{"compound": "tetragonal SnGeTe4", "space_group": "P-42c", "method": "DFT (PBEsol)", "volume [A^3/atom]": 34}